DFT results

crystal  system  functional  remark  log10 of the uptake rate on W(110) over that on Si3N4 (150 °C)  log10 of the uptake rate on W(110) over that on Si3N4 (250 °C)  log10 of the uptake rate on W(110) over that on Si3N4 (350 °C)
bare W(110) versus amorphous Si3N4 with 4.3 NH2 and 4.3 NH per nm²  initial uptake of tetrakis(ethylmethylamido)hafnium after the inhibitor (dimethylamino)trimethylsilane (100 Pa; a layer with a one-molecule gap in each cell wherever it stays), precursor at 10 Pa  transition-state theory on optB88-vdW//r²SCAN+rVV10 (no better than guessing on published processes)  r2SCAN+rVV10 missed its lab check on sticking probabilities; first steps on ideal surfaces, not a film's selectivity; one patch of a glass that a learned potential made; the slab has a lower form; this approach missed its lab check on selectivity  0.0  0.3  1.3